Computed values

Ca2NI(11-20) surface (R-3m), 3.8-Å-thick slab by HSE06@PBE => computed band gap 2.27 eV
cubic perovskite CsMgF3 by DFT-PBEsol => computed band gap 6.89 eV
zinc-blende SiC(110) surface, H-terminated 6.2 Å slab by DFT-HSE06 => computed band gap 3.44 eV; vs expt.: bulk SiC (beta, F-43m): band gap = 2.4 eV
Pt4SeS7 (P3m1), sheet, 1 layer by r²SCAN+D3(BJ) => computed band gap 1.93 eV
Ag2S (Cmcm) by HSE06@PBE => computed band gap 1.53 eV; vs expt.: Ag2S (P21/c): band gap = 1.1 eV (approximate)
Na2LiS3 (Amm2) by DFT-PBE => computed band gap 0.53 eV
Al2TeSe, sheet by LAK => computed band gap 2.38 eV
spinel ZnIn2O4 (Fd-3m) by DFT-r2SCAN => computed band gap 1.92 eV